Computed values

With r2SCAN meta-GGA, we obtain for Co4ZnGa3 in R-3m an elastic stiffness C11 of 314 GPa, an elastic stiffness C12 of 98.6 GPa, an elastic stiffness C13 of 75.4 GPa, an elastic stiffness C33 of 337 GPa, an elastic stiffness C44 of 83.5 GPa and an elastic stiffness C14 of -33.0 GPa.
Calculations on langasite-type La3Ga5SnO14 with r2SCAN meta-GGA yield an elastic stiffness C11 of 185 GPa, an elastic stiffness C12 of 106 GPa, an elastic stiffness C13 of 103 GPa, an elastic stiffness C33 of 260 GPa, an elastic stiffness C44 of 49.5 GPa and an elastic stiffness C14 of -8.6 GPa.
With r2SCAN meta-GGA, we obtain for DyNiGe in Pnma an elastic stiffness C44 of 79.8 GPa, an elastic stiffness C55 of 67.8 GPa and an elastic stiffness C66 of 61.1 GPa.
Calculations on Ba3Ag2Zn2P4 in P-3m1 with r2SCAN+rVV10 yield an elastic stiffness C11 of 117 GPa, an elastic stiffness C12 of 38.0 GPa, an elastic stiffness C13 of 34.9 GPa, an elastic stiffness C33 of 105 GPa, an elastic stiffness C44 of 35.2 GPa and an elastic stiffness C14 of -2.5 GPa.